DFT results

In the lab, bulk PbSe (phase not stated) shows a band gap of 0.27 eV (bulk). At the sX-LDA level, the (11-20) surface of PbSe in P63/mmc (4.2 Å film) shows a computed bandgap energy of 1.55 eV. At the HSE06 level, Sn$_3$Ge$_5$C$_2$ in Imm2 shows a computed bandgap energy of 0.00 eV. At the rev-vdW-DF2 level, HfTiAuN in Cmcm shows a computed bandgap energy of 0.00 eV. According to N12, Mg$_2$HgZnSe$_4$ in I$\bar{4}$2m has a computed bandgap energy of 1.24 eV. At the HSE06 level, the Bi$_3$SeS$_3$(010) surface in P2$_1$/m (5.7 Å thick layer) shows a computed bandgap energy of 0.00 eV. According to HSE06, the CoPt$_4$Ni(101) surface in P4/mmm (10.5 Å thick layer) has a computed bandgap energy of 0.00 eV. According to HSE06, a film, in (001) orientation, of Y$_5$GeTe$_4$ (ca. 9 Å thick, outermost yttrium exchanged for lanthanum) has a computed bandgap energy of 0.00 eV. At the HISS level, the aragonite calcium carbonate(001) surface (4.0 Å thick layer) shows a computed bandgap energy of 6.28 eV. At the r²SCAN-L level, the TaSn$_2$(0001) surface in P6$_4$22 (14.8 Å thick layer) shows a computed bandgap energy of 0.00 eV. At the HSE06 level, WCrO$_4$ in Cmmm (remark: not the ground state) shows a computed bandgap energy of 0.00 eV. Experiment gives FeVO4 (P-1) an optical gap of 2.1 eV. At the PBEsol+U level, wolframite-type FeVO4 in P2/c (remark: not the ground state) shows a computed bandgap energy of 1.33 eV. According to MS1, AgBSe$_2$ in I$\bar{4}$2d has a computed bandgap energy of 2.08 eV. At the HISS level, BaCaS$_2$ in P6$_3$/mmc shows a computed bandgap energy of 3.39 eV. At the PBEsol level, the K2NiF4-type Ba$_2$ZrO$_4$(100) surface (4.2 Å thick layer) shows a computed bandgap energy of 2.86 eV. At the PBEsol level, the Ti$_4$Ru$_5$Sn(110) surface in P4/mmm (8.7 Å thick layer) shows a computed bandgap energy of 0.00 eV. At the HISS level, SrPb$_2$O$_2$Cl$_2$ in C2/m shows a computed bandgap energy of 3.76 eV.